Calculated properties

| Compound | Case | Theory | Remark | Distance between the rhenium solute and its closest ruthenium neighbor [angstrom] | q$_{Bader}$ of the Re solute [e] | Voronoi cell volume of the Re solute [Å³] |
|---|---|---|---|---|---|---|
| Re at the Ru(0001)/TiN(111) coincidence interface with Ti-terminated TiN | most stable site, solute coverage 1 atom per 1.01 nm², 16:13 coincidence cell, 13.9° rotation, TiN strained 0.3% and 0.3% | DFT-r2SCAN | an idealized interface, with no sites tried inside the TiN | 2.63 | 0.37 | 13.5 |